{"compound": "MgZnO2", "space_group": "I41/amd", "system": "+0.5% uniaxial strain along [100]", "method": "PET-OMAD-S (machine-learned potential)", "strain energy per atom [meV atom⁻¹]": 0.145, "uniaxial stress (+ tensile, − compressive) [GPa]": 0.956}